Computed values

- W (110), bare, dimethylbis(methylcyclopentadienyl)hafnium adsorbed on a full inhibitor layer of (dimethylamino)trimethylsilane (bound by SiMe3(NMe2) → SiC5H14N* + ½ H2; 2.0 per nm²), less one molecule per cell,, 1.48 nm² supercell: transition-state theory on r²SCAN+rVV10 (remark: not checked against measurements; with estimated vibrations) Arrhenius activation energy Ea,des for desorption of the intact molecule, T = 250 °C 2.23 eV, base-10 logarithm of the Arrhenius A factor for non-dissociative desorption in s⁻¹ at 250 °C 20.1, common logarithm of k_des in s⁻¹ for the molecularly adsorbed species leaving intact at 150 °C -6.4, common logarithm of k_des in s⁻¹ for the molecularly adsorbed species leaving intact at 250 °C -1.3, common logarithm of k_des in s⁻¹ for the molecularly adsorbed species leaving intact at 350 °C 2.1
- dried amorphous SiO2, with strained, exposed Si and 1.4 free OH per nm², tricarbonyl(trimethylenemethane)ruthenium adsorbed on a full inhibitor layer of (dimethylamino)trimethylsilane (bound by SiMe3(NMe2) → SiC3H9* + C2H6N*; 0.7 per nm²), 1.45 nm² cell: transition-state theory on r²SCAN+rVV10 (remark: not checked against measurements; one patch of a glass that a learned potential made; the slab has a lower form; with estimated vibrations) Arrhenius activation energy Ea,des for desorption of the intact molecule, T = 250 °C 0.64 eV, base-10 logarithm of the Arrhenius A factor for non-dissociative desorption in s⁻¹ at 250 °C 17.6, common logarithm of k_des in s⁻¹ for the molecularly adsorbed species leaving intact at 150 °C 9.9, common logarithm of k_des in s⁻¹ for the molecularly adsorbed species leaving intact at 250 °C 11.4, common logarithm of k_des in s⁻¹ for the molecularly adsorbed species leaving intact at 350 °C 12.4